First-principles data

the gas-phase oxidative addition Rh(acac)(cod) + HI → RhH(acac)(cod)I (acac: acetylacetonate, cod: 1,5-cyclooctadiene) was studied in ωB97X-D3(BJ), where its ΔS of reaction at 1 bar and 298 K equals -153.4 J/(mol K) and its reaction zero-point energy change ΔE_ZPE equals 14.8 kJ/mol.